With SevenNet-l3i5 (machine-learned potential), we obtain for tetragonal Al₄FeSc₂Si₂ (space group I4/mmm) a ΔHf of -0.6 eV per atom.